Calculated properties

| formula | symmetry | case | measured | theory | remark | ionization potential (IP) [eV] |
|---|---|---|---|---|---|---|
| Ag₂SnSTe₂(100) | Cmc2₁, no. 36 | 6.6 Å thick film | - | TASK | - | 5.43 |
| Pt2SSe3 | Pm | sheet, 2 layers | - | r²SCAN+D3(BJ) | doubtful | 5.64 |
| MgInBr₃(010) | Pnma, no. 62 | 3.9 Å thick film | - | AM05 | - | 6.01 |
| AsSeCl | P2₁/m, no. 11 | sheet, 1 ML | - | rev-vdW-DF2 | - | 6.21 |
| Sc2Se3 | P-3m1 | sheet, 2 layers | - | HSE06+D3 | - | 6.97 |
| Mg2Zn3STe4 | R3m | (11-20) surface, 8.6 Å film | - | DFT (r2SCAN) | - | 5.62 |
| Li₂HgSiSe₄(100) | I-42m, no. 121 | 14.3 Å thick film | - | HSE12 | - | 5.78 |
| In₆N₃PAs₂(10-10) | P31m, no. 157 | 5.8 Å thick film | - | r²SCAN+D4 | - | 5.22 |
| Zr3S2Se4 | C2/m | sheet, 1 layer | - | vdW-DF | - | 5.86 |
| GaAl2AsSb2 | I-4m2 | (100) surface, 6.4 Å film | - | hybrid DFT (HSE06) | - | 5.18 |
| Bi₂O₂Se(001) | C2/c, no. 15 | 11.5 Å thick film | Bi2O2Se (I4/mmm): ionisation energy = 5.1 eV (n-type, valence band level) | r²SCAN+D4 | - | 6.30 |
| GaAlSSe₂(010) | Cc, no. 9 | 17.2 Å thick film | - | DFT (r2SCAN) | - | 6.19 |
| Ga₃AlPAs₃(11-20) | P3m1, no. 156 | 9.9 Å thick film | - | TASK | - | 5.56 |
| ScTlGeBr6 | P312 | (11-20) surface, 10.5 Å film | - | DFT (r2SCAN) | - | 6.62 |
| BaIrAlO₆(11-20) | P312, no. 149 | 5.1 Å thick film | - | hybrid DFT (HSE06) | - | 6.94 |
| BaAlSiF(101) | P4/nmm, no. 129 | 11.5 Å thick film | - | SCAN+rVV10 | - | 3.88 |